First-principles data

YScSe2 (R3m, rhombohedral), (11-20) slab, 7.6 Å thick; LDA; mean density of states in a window of roughly ±0.2 eV centred on EF: 0.673 states/eV per atom
V5Sn (Cmmm); LDA; mean density of states in a window of roughly ±0.2 eV centred on EF: 0.950 states/eV per atom
ZrAuCuNi3 (R3m, rhombohedral); EAM (force field); modulus of rigidity (Hill average): 56.21 GPa; Young's modulus E in the Hill approximation: 151.1 GPa; highest Gamma-point phonon wavenumber of the calculated cell: 376.6 cm-1; energy of mixing ΔE_mix (reference states: ZrAuCu4 and ZrAuNi4, both in space group F-43m): 6.679 meV per atom; Poisson's ratio νH in the Hill approximation: 0.344; vL (polycrystal): 4.664 km/s
RbNaZnS2 (C2/c, monoclinic), (001) slab, 10.6 Å thick; PBEsol; E_vac − E_CBM: 2.3 eV